First-principles data

crystal & system & functional & remark & result \\
\hline
elementary step Al(CH$_3$)$_3$* → Al(CH$_3$)$_2$* + CH$_3$* over the Al termination of Al$_3$Ti(110) in the presence of preadsorbed fluorine (15.0 atoms/nm²) & 1.4 nm² of surface per periodic cell & r²SCAN+rVV10//rev-vdW-DF2 & the same calculation in rev-vdW-DF2 missed its lab check on clean surfaces' barriers; the layer has a lower arrangement that the search missed; the saddle has no imaginary mode on a rigid slab; the surface itself rearranges; may include a further rebuilding of the surface; any barrier to entering the layer is left out; the saddle is mainly another motion than the bond's breaking & E$_{TS}$ − E(gas-phase reactant) -0.31 eV \\
*CH$_3$CH$_2$OH → *CH$_3$CH$_2$O + *H on CO*-precovered Ir(111), 7.8 CO* nm⁻² & 1.03 nm² of surface per periodic cell & RPBE//rev-vdW-DF2 & the layer rearranges into a higher form than its reference, and a lower one may exist; any barrier to entering the layer is left out & E$_{TS}$ − E(gas-phase reactant) 1.60 eV \\
the reaction RhH(PF3)4* → Rh(PF3)4* + H* on Rh(111) precovered with 7.6 O per nm² & 1.57 nm² cell & RPBE//rev-vdW-DF2 & the layer has a lower arrangement that the search missed; the search may have missed a lower arrangement of the layer & E$_{TS}$ − E(gas-phase reactant) 1.98 eV \\
the reaction Cu(dmap)2* → Cu(dmap)* + dmap* on Al/Cu-terminated θ-CuAl2(101) & dmap: 1-dimethylamino-2-propoxide & r²SCAN+rVV10//rev-vdW-DF2 & the same calculation in rev-vdW-DF2 missed its lab check; it probably has a faster way to split & E$_{TS}$ − E(gas-phase reactant) -4.10 eV \\
the reaction Ru(dmpd)2* → Ru(CH3C(CH)CHC(CH2)CH3)(dmpd)* + H* on Ru(10-15) precovered with 1.2 dmpd per nm² & 1.69 nm² cell, dmpd: 2,4-dimethylpentadienyl & RPBE//rev-vdW-DF2 & - & E$_{TS}$ − E(gas-phase reactant) 1.24 eV; change in transition-state energy from the clean surface, with both energies relative to the gas 2.46 eV \\
loss of one H atom from adsorbed SiH(CH$_3$)$_3$ to the Mo(110) surface, leaving Si(CH$_3$)$_3$* and H*, at a bromine precoverage of 5.3 atoms per nm² & 1.12 nm² of surface per periodic cell & optB88-vdW//rev-vdW-DF2 & the same calculation in rev-vdW-DF2 missed its lab check on clean surfaces' barriers; the layer rearranges into a higher form than its reference, and a lower one may exist; any barrier to entering the layer is left out & E$_{TS}$ − E(gas-phase reactant) -0.30 eV \\
loss of CH$_2$CHCH$_2$ from adsorbed Co(CH$_2$CHCH$_2$)(CO)$_3$, giving Co(CO)$_3$* and CH$_2$CHCH$_2$*, on Si-terminated CoSi$_2$(111) already carrying 5.4 CH$_3$ per nm² & 1.49 nm² of surface per periodic cell & rev-vdW-DF2 & this method missed its lab check on clean surfaces' barriers; the barrier may be far too high, as the path may not begin at the reactant's lowest pose; the surface itself rearranges; a lower path may have been missed & E$_{TS}$ − E(gas-phase reactant) 0.41 eV \\
reaction Pt(CH3)3(Cp)* → Pt(CH3)2(Cp)* + CH3* on Si-terminated PtSi(011) (axes b < a < c) precovered with 17.7 Pt per nm² & 1.58 nm² of surface per periodic cell & r²SCAN+rVV10//rev-vdW-DF2 & the same calculation in rev-vdW-DF2 missed its lab check on clean surfaces' barriers; the barrier may be far too high, as the path may not begin at the reactant's lowest pose & E$_{TS}$ − E(gas-phase reactant) -1.21 eV \\